With PET-MAD-S 1.6+D3(BJ) (machine-learned potential), we obtain for In4PAs2Sb [P3m1, No. 156] (30% unlike-species pairs, P3m1 ordering) a relative energy taking the P3m1 atomic ordering with 20% unlike-species pairs as zero of -0.484 meV/atom.